Simulation summary

Mn4ScN5 (P3m1) by r2SCAN meta-GGA => ρ 5.00 g/cm³, formation energy with respect to competing phases 170 meV/atom, cohesive energy 4.82 eV/atom, Fermi-level density of states 0.32 per eV per atom
Ti7WRu6 (R-3) by r2SCAN meta-GGA => net magnetization 0.00 Bohr magnetons per atom
Cs2NaYBr6 (I4/m), (100) slab by r2SCAN meta-GGA => ionisation energy 6.67 eV
Na2PbS2 (P-3m1) by r2SCAN meta-GGA => cell volume per atom 24.3 Å³/atom
MgWO4·H2O (P-1) by r2SCAN meta-GGA => self-trapped electron level depth 2.42 eV, EST (electron) 1.09 eV, E_CBM − E_level for an electron self-trapped on tungsten 2.42 eV
LiSm2SbO6 (P21/c) by HSE06 hybrid DFT (remark: 4f levels left out) => computed VBM–CBM gap 6.05 eV
B2 ScCu (Pm-3m), spin-unpolarized by r²SCAN+rVV10 => computed VBM–CBM gap 0.00 eV [measured: ScCu (CsCl type, Pm-3m): band gap = 0 eV (a metal, no gap)]
ThRu2Si2 (Fddd), (101) surface by r2SCAN meta-GGA => vacuum work function 4.04 eV